Simulation summary

When tetragonal MgHgSn2P4 in I-4, No. 82 is calculated with r²SCAN+rVV10, the density is 4.88 g/cm³, the energy above competing phases is 43 meV/atom and the cohesive energy is 3.16 eV/atom.
When orthorhombic Sr2Pd5Sb3 in Ibam, No. 72 is calculated with r2SCAN, the density is 7.93 g/cm³, the energy above competing phases is 42 meV/atom, the cohesive energy is 3.93 eV/atom and the states at Fermi level is 0.57 per eV per atom.